Simulation summary

Compound	Space group	Case	Theory	Total magnetic moment per atom [μB/atom]
Ti2NbCo3	Amm2	at 5 GPa	DFT-PBEsol	0.40
La2Co2O5	Pbam	-	DFT-r2SCAN	0.52